r²SCAN gives the (101) surface of Tl2SeI4 (I4/mmm) (17.6 Å film) an E_vac − E_CBM of 4.0 eV. WC predicts that the neutral point defect V_O (next to 3 Si and 1 Zn) in Zn₂GeSi₂O₈ (No. 12) (39 atoms/cell) has a theoretical widest band gap in the vicinity of the Fermi level of 2.127 eV and a theoretical HOMO-LUMO gap of 2.127 eV. LDA predicts that the point defect Ir_Co in UCoGa₅ (No. 123) (1 in every 4 substituted) has a substitution energy E_sub of -0.5 eV. GGA-PBEsol gives the (010) surface plane of ScVO₄ (No. 13) (t_film = 15.6 Å) an ionization potential of 7.6 eV. r2SCAN+SOC gives Na substituting for Ca in Ca2PdZn4Si3 (P-4m2) (1 in 8) (remark: doubtful: it includes the strain energy of another functional's geometry) a substitution energy E_sub of 1.6 eV. GGA-PBEsol predicts that Ni₄InSn₆ (No. 121) has a formation enthalpy of -0.2 eV/atom. r2SCAN+rVV10 gives MoCuAl₂ (No. 65) a mean density of states in a window of roughly ±0.4 eV centred on E_F of 0.363 states/eV per atom. r²SCAN predicts that the (010) surface plane of In₂AlAs₃ (No. 44) (t_film = 6.3 Å) has an E_vac − E_CBM of 4.4 eV.